We ran PET-OMat-S (machine-learned potential) on Ti2Mo2C3 (space group R-3m) and found that its ΔEf is -0.34 eV atom⁻¹.
We ran r2SCAN+rVV10 on triclinic NiTa₂Cl₁₂ (space group P1̄) (under uniaxial strain of -2.4% in the [100] direction) and found that its max. atomic spin moment ms is 1.604 μB, its strain energy Es is 1.998 meV per atom and its uniaxial stress (+ tensile, − compressive) is -1.165 GPa.
When SrAu2Ga2 (space group Fddd) is calculated with PET-OMat-S (machine-learned potential) (remark: without LO-TO splitting), the maximum zone-center phonon frequency (no LO-TO splitting) is 206 cm⁻¹.
We ran GGA-PBEsol on hexagonal Mn₅Ni (space group P6̄2m) and found that its B0 is 303 GPa.
We ran GGA-PBEsol on trigonal BaCd₂P₂ (space group P3̄m1) (ε_biax = +3% in the (112̄0) plane, all other strains zero) and found that its strain energy Es is 17.56 meV per atom and its direction-averaged in-plane stress σip (positive for tension) is 3.655 GPa.
When tetragonal ZrMoSi (space group I4/mmm) is calculated with GGA-PBEsol, the elastic stiffness constant C33 is 337.6 GPa, the elastic stiffness constant C44 is 85.41 GPa and the Poisson's ratio (Hill) is 0.377.
When CrMnSb2O8 (space group Cmmm) is calculated with TM (remark: doubtful: it includes the strain energy of another functional's geometry), the ΔEf is -1.76 eV atom⁻¹.
When tetragonal Pb₂Mg₂SSe₃ (space group P4mm) (3 GPa) is calculated with WC, the hole eff. mass (directional harmonic avg.) is 0.364 m_e.
We ran LAK on tetragonal ZrAu₅Ag₂ (space group I4/mmm) and found that its cell volume per atom is 19.6 Å^3/atom.
When rhombohedral Co₄Ga₃Al (space group R3̄m) (1.5 GPa) is calculated with HSEsol, the electronic DOS in a window of about ±0.2 eV centered on the Fermi energy is 0.243 states/eV per atom.
We ran GGA-PBEsol on tetragonal Ta₄Co₅ (space group I4/mmm) and found that its electronic DOS in a window of about ±0.2 eV centered on the Fermi energy is 0.988 states/eV per atom.
We ran r²SCAN on tetragonal YPb₂ (space group I4₁/amd) and found that its crystallographic density Dx is 8.926 g/cc, its average nearest-neighbor distance is 3.148 angstrom, its a-axis lattice constant is 4.204 angstrom, its lattice parameter c is 21.19 angstrom and its average distance from the Pb site to its 3 nearest neighbors is 3.062 angstrom.
As measured, Xe (fcc, Fm-3m) at ambient pressure has a band gap of 9.3 eV. When hexagonal xenon (space group P6₃/mmc) (6 GPa) is calculated with rev-vdW-DF2, the computed Eg^dir is 6.540 eV.
When hcp Ru (space group P63/mmc) is calculated with HSE, the electronic DOS in a window of about ±0.2 eV centered on the Fermi energy is 0.577 states/eV per atom and the average Fermi velocity is 9.344 10⁵ m/s.
In experiments on NbCo2Al (Fm-3m), the saturation moment per atom is 0.338 μB (at 4.2 or 5 K). When Heusler NbCo2Al (space group Fm-3m) is calculated with WC, the magnetic moment per atom is 0.50 μB/atom.
When trigonal TaSn₃SSe₇ (space group P3m1) is calculated with rVV10, the frequency of the lowest Γ-point optical mode (negative values denote imaginary frequencies) is 15.36 cm⁻¹.